Computed values

formula & system & method & 300 °C reverse rate constant per site at unit coverages, log10(k/s⁻¹) \\
\hline
the reaction CH3OH* → CH3O* + H* on Rh(211) precovered with 2.8 CH2CHCH2 per nm² & 1.07 nm² cell & harmonic transition-state theory on RPBE//rev-vdW-DF2 & 5.3 \\